Simulation summary

With r2SCAN meta-GGA, we obtain for Sr3In8Al3 in Immm a lightness (L*) of 86, a redness (a*) of -1, a color parameter b* of -1 and a C* of 2.

Calculations on Na4CuO3 in Cc with r2SCAN+U yield a dNN(Cu–O) of 1.85 angstrom and a dNN(Na–O) of 2.21 angstrom.

Calculations on ThLi8Se6 in R-3 with HSE06 hybrid DFT yield a theoretical direct band gap of 4.02 eV, a theoretical band gap including spin-orbit coupling of 3.71 eV and a theoretical minimum vertical band gap in the presence of SOC of 3.97 eV.

With HSE06 hybrid DFT, we obtain for AgRb2SbS4 in P21/c a theoretical bandgap of 2.6 eV.

With GW (G0W0 from r2SCAN), we obtain for molybdenite (MoS2) in P63/mmc a theoretical direct band gap of 2.05 eV, a quasiparticle residue at the top of the valence band of 0.75, a renormalisation factor Z at the conduction-band minimum of 0.76, a theoretical band gap including spin-orbit coupling of 1.40 eV and a theoretical minimum vertical band gap in the presence of SOC of 2.01 eV.

With r2SCAN meta-GGA, we obtain for spinel CdAl2S4 in Fd-3m a rate of change of the band gap with pressure of 4.4 meV/GPa, a theoretical band-gap deformation potential dE_g/d ln V of -0.39 eV, a theoretical hydrostatic deformation potential of the lowest direct gap (dE/d ln V) of -0.32 eV and a modulus of hydrostatic compression of 88.5 GPa. In the lab, CdAl2S4 (defect chalcopyrite, I-4) shows a bulk modulus of 44.6 GPa (second-order Birch-Murnaghan fit, high-pressure X-ray diffraction).

Calculations on ZnSr2Si3 in Fmmm with r2SCAN meta-GGA yield a mean atoms-in-molecules (AIM) basin volume for Sr of 19.7 Å³, a mean atoms-in-molecules (AIM) basin volume for Zn of 21.0 Å³ and a mean atoms-in-molecules (AIM) basin volume for Si of 26.1 Å³.

Calculations on Ga4B6O15 in R3 with HSE06 hybrid DFT yield a theoretical direct band gap of 6.89 eV and a theoretical band gap including spin-orbit coupling of 6.62 eV.